We ran ωB97X-D3(BJ) on gaseous WCl4(OiPr)2 (name: tetrachlorodiisopropoxotungsten) and found that its Hirshfeld charge on the W atom is 0.67 e, its least positive Hirshfeld charge on one Cl atom is -0.19 e, its most positive Hirshfeld charge on one Cl atom is -0.15 e and its Hirshfeld charge on each isopropoxo ligand is 0.00 e.